Computed values

Formula  Case  Theory  Remark  Result
C adatom layer on Ti₅Si₃(0001) terminated by both Si and Ti atoms  simulation cell of 1.44 nm² in the surface plane  rev-vdW-DF2  not checked against measurements; the surface itself rearranges; a forced packing, past saturation  mean formation energy per adsorbate (16.0 per nm², against CH4(g) and H2(g)) 1.43 eV
Al(Me-amd)(C₂H₅)₂* → Al(Me-amd)(C₂H₅)* + C₂H₅* on the Al/Rh-terminated RhAl(110) surface  Me-amd: N,N'-dimethylacetamidinate  harmonic transition-state theory on RPBE//rev-vdW-DF2  the reactant is unbound in this method, so this means little  log10 of the forward rate constant in s⁻¹ (200 °C) 13.0; log10 of the forward rate constant in s⁻¹ (300 °C) 13.0; log10 of the forward rate constant in s⁻¹ (400 °C) 13.0